Computed values

monoclinic MgGaAlSe₂Te₂ (#5) was studied in r2SCAN+rVV10 (remark: doubtful), where its harmonic average of the effective mass of holes over crystal directions equals 0.400 m_e.
tetragonal Sc₂GaAlN₄ (#123) was studied in PBEsol, where its harmonic average of the effective mass of holes over crystal directions equals 0.252 m_e, its Hill-averaged shear modulus GH equals 159.0 GPa, its Young's modulus E in the Hill approximation equals 383.6 GPa, its elastic modulus C11 equals 461.4 GPa and its elastic modulus C12 equals 66.84 GPa.
Within r2SCAN, tetragonal Ba₄GeS₅ (#79) (remark: doubtful) is found to have a harmonic average of the effective mass of holes over crystal directions of 1.708 m_e.
Within r2SCAN, cubic SrCaAuBi (#216) is found to have a harmonic average of the effective mass of holes over crystal directions of 0.127 m_e, a Hill-averaged shear modulus GH of 20.29 GPa, a Young's modulus E in the Hill approximation of 52.46 GPa, an elastic modulus C11 of 90.62 GPa and an elastic modulus C12 of 17.89 GPa.
rhombohedral Ca₃Nb₂O₈ (#166) was studied in r2SCAN (remark: doubtful), where its harmonic average of the effective mass of holes over crystal directions equals 1.894 m_e.
Within r2SCAN+SOC, orthorhombic AgGaSTe (#24) (remark: doubtful) is found to have a harmonic average of the effective mass of holes over crystal directions of 0.251 m_e.
YHSe2 (Pmn21) was studied in vdW-DF3-opt1, where its harmonic average of the effective mass of holes over crystal directions equals 0.475 m_e, its Hill-averaged shear modulus GH equals 17.48 GPa, its Young's modulus E in the Hill approximation equals 43.34 GPa and its polycrystalline Poisson's ratio ν (Hill average) equals 0.239.
Within HLE16, trigonal GaB₂P₃ (#156) is found to have a harmonic average of the effective mass of holes over crystal directions of 0.338 m_e.